Calculated properties

We ran r²SCAN on an O atom (bonded to 1 In and 2 Ga; 2.71 Å from the defect) at an O vacancy (charge 0; the missing O was bonded to 1 In, 1 Ga and 1 Zn; nearest metals Zn at 1.6 Å, Ga at 1.8 Å, In at 2.5 Å, Zn at 2.6 Å and In at 3.1 Å) in underdense amorphous InGaZnO4 of density 5.24 g/cm³ (remark: such values missed their lab check; a learned potential made the glass) and found that its quadrupole coupling C_Q of ¹⁷O is 5.62 MHz and its field-gradient asymmetry η is 0.67.